BiOF (R-3m, #166), at the lattice parameters of ErOF by PBEsol+SOC => calculated smallest direct gap 2.657 eV; vs expt.: unstrained BiOF (P4/nmm): band gap 3.6 eV (approximate value)
InScN2 (P-4m2, #115), [001] axis strained by +1.5%, remaining dimensions unchanged by HSE06 => calculated smallest direct gap 2.828 eV
Cs4TlI4Cl (I4), -1.6% uniaxial strain along [100] by PBEsol => lowest optical phonon at the zone centre (negative if imaginary) 22.03 cm⁻¹
ZnB2O4 (Cccm) by HSE06 (remark: doubtful) => hole mass (harmonic mean over directions) 3.673 m_e
Be3MgO4 (Cm, #8) by PBEsol => shear modulus (Hill average) 84.14 GPa, Young's modulus (Hill average) 218.3 GPa, highest zone-centre vibration of the computed cell 870.4 cm⁻¹, energy of mixing from BeO and MgO in the P63mc structure 135.2 meV/atom, Poisson's ratio (Hill average) 0.297, longitudinal speed of sound in a polycrystal 9.934 km/s
Al2Ga3P3Sb2 (Imm2, #44), -3% isotropic strain within the (001) plane by r²SCAN => energy relative to the unstrained cell 16.96 meV/atom, mean in-plane stress, positive in tension -4.006 GPa
TaTi3Mo4 (Pmmm) by r²SCAN (remark: without LO-TO splitting) => top optical phonon 252 cm-1
Zr2TiTe2 (Cmcm) by rVV10 => bulk modulus 48 GPa